Computed values

crystal	symmetry	case	method	remark	energy of substitution [eV]
tetragonal germanium(IV) oxide	-	Se_Ge center, site fraction 1/16	r2SCAN+D3(BJ)	-	5.45
Sc6IrTe2	P31m	P_Te center, site fraction 1/12	HSE06	-	-0.94
Ti2Rh4Ni2B	I4/mmm	Hf_Ti center, site fraction 1/8	r²SCAN	-	-0.63
SrHgO2	R-3m	Ag_Hg center, site fraction 1/7	HSE06	doubtful: it includes the strain energy of another functional's geometry	1.79
HfTiN2O	I4mm	vanadium substituting for titanium, site fraction 1/5	r²SCAN	-	2.03
tetradymite-type Bi2Te2Se	R-3m	Re_Bi center, site fraction 1/14	r²SCAN	doubtful: it includes the strain energy of another functional's geometry	2.30
In3Ga3N5As	Cm	S substituting for N (site 4 of 5), 1 in 15	PBEsol	-	-1.04
Pb2CdSnSe4	P2/m	Al substituting for Cd, 1 in 4	PBEsol	-	0.18